First-principles data

Within GGA-PBEsol, neutral fluorine at an interstitial site (F$_{\mathrm{i}}$) in P$_{3}$Rb$_{2}$ (No. 69) (supercell of 30 atoms, under phosphorus-rich conditions) is found to have a defect formation enthalpy ΔH$_{f}$ of -3.05 eV.
A neutral Pd interstitial in BaMgPdZn (R3m) (32-atom cell, from the pure elements) was studied in HSE06 (remark: doubtful: it includes the strain energy of another functional's geometry), where its defect formation enthalpy ΔH$_{f}$ equals -0.46 eV.
A neutral missing gold atom (V$_{\mathrm{Au}}$) (site 5 of 5) in Au$_{5}$In$_{6}$Sb$_{4}$ (No. 1) (30-atom simulation cell, with respect to the elemental phases) was studied in PET-OMat-S (machine-learned potential), where its defect formation enthalpy ΔH$_{f}$ equals 0.98 eV.
Within r2SCAN+rVV10, a neutral arsenic self-interstitial (As$_{\mathrm{i}}$) in Th3P4-type As$_{4}$Pa$_{3}$ (supercell of 28 atoms, under arsenic-rich conditions) is found to have a defect formation enthalpy ΔH$_{f}$ of 2.32 eV.
Within OFR2, a neutral Sr vacancy (9-fold site) in Sr3Pd2As3 (P21/m) (32-atom cell, from the pure elements) (remark: doubtful: it includes the strain energy of another functional's geometry) is found to have a defect formation enthalpy ΔH$_{f}$ of 3.64 eV.
Within LDA, neutral selenium on the tellurium site (Se$_{\mathrm{Te}}$) (site 1 of 4) in Pb$_{4}$Se$_{3}$Sn$_{4}$Te$_{5}$ (No. 8) (32-atom simulation cell, with respect to the elemental phases) is found to have a defect formation enthalpy ΔH$_{f}$ of -0.23 eV.
Neutral iridium on the yttrium site (Ir$_{\mathrm{Y}}$) (6-fold site) in Ir$_{3}$Y$_{5}$ (No. 9) (supercell of 32 atoms, under yttrium-rich conditions) was studied in GGA-PBEsol, where its defect formation enthalpy ΔH$_{f}$ equals 2.58 eV.
Neutral indium on the scandium site (In$_{\mathrm{Sc}}$) (site 3 of 3) in Al$_{4}$InN$_{8}$Sc$_{3}$ (No. 8) (32-atom simulation cell, with respect to the elemental phases) was studied in HSE06 (remark: doubtful: it includes the strain energy of another functional's geometry), where its defect formation enthalpy ΔH$_{f}$ equals 5.11 eV.
Neutral aluminum on the titanium site (Al$_{\mathrm{Ti}}$) in AlCu$_{3}$Ti$_{2}$ (No. 194) (36-atom simulation cell, with respect to the elemental phases) was studied in GGA-PBEsol, where its defect formation enthalpy ΔH$_{f}$ equals -0.25 eV.
Within r²SCAN, a neutral Ni vacancy (next to 8 Ir and 4 Ni) in Ir4Ni5 (I4/mmm) (27-atom cell, Ni-rich) is found to have a defect formation enthalpy ΔH$_{f}$ of 1.23 eV.
Within GGA-PBEsol, a neutral missing cobalt atom (V$_{\mathrm{Co}}$) (next to 6 Co, 7 Ga and 1 Ge) in Co$_{6}$Ga$_{5}$Ge (No. 65) (36-atom simulation cell, with respect to the elemental phases) is found to have a defect formation enthalpy ΔH$_{f}$ of 0.13 eV.
A neutral missing iridium atom (V$_{\mathrm{Ir}}$) in AlIrLiTa (No. 216) (32-atom simulation cell, with respect to the elemental phases) was studied in r²SCAN, where its defect formation enthalpy ΔH$_{f}$ equals 6.56 eV.
A neutral S vacancy in Cd3STe2 (Imm2) (30-atom cell, from the pure elements) was studied in r²SCAN, where its defect formation enthalpy ΔH$_{f}$ equals 2.86 eV.
Within r²SCAN, a neutral missing aluminum atom (V$_{\mathrm{Al}}$) (11-fold site) in Ag$_{2}$Al$_{8}$Cu$_{3}$ (No. 65) (26-atom simulation cell, with respect to the elemental phases) is found to have a defect formation enthalpy ΔH$_{f}$ of 0.47 eV.
A neutral missing copper atom (V$_{\mathrm{Cu}}$) in Cu$_{3}$La$_{2}$Si (No. 194) (36-atom simulation cell, with respect to the elemental phases) was studied in HSE06 (remark: doubtful: it includes the strain energy of another functional's geometry), where its defect formation enthalpy ΔH$_{f}$ equals 0.76 eV.
A neutral missing barium atom (V$_{\mathrm{Ba}}$) (6-fold site) in Ba$_{2}$S$_{4}$Si (No. 40) (28-atom simulation cell, with respect to the elemental phases) was studied in HSE06, where its defect formation enthalpy ΔH$_{f}$ equals 7.26 eV.
A neutral missing silicon atom (V$_{\mathrm{Si}}$) (site 3 of 4) in CGeSi$_{2}$ (No. 26) (32-atom simulation cell, with respect to the elemental phases) was studied in GGA-PBEsol, where its defect formation enthalpy ΔH$_{f}$ equals 1.11 eV.
A neutral missing tantalum atom (V$_{\mathrm{Ta}}$) in a sheet of NiPdTaTe$_{3}$ (36-atom simulation cell, with respect to the elemental phases) was studied in r²SCAN (remark: doubtful: it includes the strain energy of another functional's geometry), where its defect formation enthalpy ΔH$_{f}$ equals 3.25 eV.
Within rev-vdW-DF2, a neutral missing palladium atom (V$_{\mathrm{Pd}}$) (next to 2 Bi, 8 Pd and 2 Ti) in BiPd$_{6}$Ti (No. 123) (32-atom simulation cell, with respect to the elemental phases) (remark: doubtful: it includes the strain energy of another functional's geometry) is found to have a defect formation enthalpy ΔH$_{f}$ of 1.34 eV.
Within r²SCAN, a neutral Rh vacancy in hcp Rh (P63/mmc) (36-atom cell, from the pure elements) (remark: doubtful: it includes the strain energy of another functional's geometry) is found to have a defect formation enthalpy ΔH$_{f}$ of 1.38 eV. Measurements on Rh (Fm-3m) find a vacancy formation energy of 1.71 eV.
Within r²SCAN, neutral molybdenum on the vanadium site (Mo$_{\mathrm{V}}$) in C$_{2}$Ga$_{2}$Mo$_{3}$V (No. 156) (32-atom simulation cell, with respect to the elemental phases) is found to have a defect formation enthalpy ΔH$_{f}$ of 0.94 eV.
Within GGA-PBEsol, neutral vanadium on the tantalum site (next to 1 Hf, 3 Ta and 12 V) in HfTa$_{3}$V$_{8}$ (No. 156) (36-atom simulation cell, with respect to the elemental phases) is found to have a defect formation enthalpy ΔH$_{f}$ of 0.77 eV.
A neutral missing gallium atom (V$_{\mathrm{Ga}}$) (site 1 of 3) in Ga$_{3}$PdSc$_{4}$ (No. 25) (32-atom simulation cell, with respect to the elemental phases) was studied in optB88-vdW (remark: doubtful: it includes the strain energy of another functional's geometry), where its defect formation enthalpy ΔH$_{f}$ equals 1.94 eV.
A neutral missing strontium atom (V$_{\mathrm{Sr}}$) (site 1 of 3) in ordered Sr$_{4.5}$Ca$_{0.5}$Si$_{3}$ (No. 12) (32-atom simulation cell, with respect to the elemental phases) was studied in MACE-MPA-0 (machine-learned potential), where its defect formation enthalpy ΔH$_{f}$ equals 1.05 eV.